Computed values

At the r²SCAN+U level, BaMg30CoO32 (P4/mmm) shows a number of electrons in occupied 5p states per Ba atom of 5.6, a barycentre of the filled part of the Ba 5p band referenced to the valence band edge Ev of -10.63 eV, a number of electrons in occupied 3d states per Co atom of 7.2, a barycentre of the filled part of the Co 3d band referenced to the valence band edge Ev of -2.99 eV, a number of electrons in occupied 2p states per O atom of 5.5 and a barycentre of the filled part of the O 2p band referenced to the valence band edge Ev of -3.64 eV. According to r2SCAN, Sr2ZnOsO6 (I4/m) has a size of the spin moment per osmium atom with spin-orbit interaction included of 0.86 Bohr magnetons and a net spin magnetisation including spin-orbit coupling of 1.91 μB per formula unit.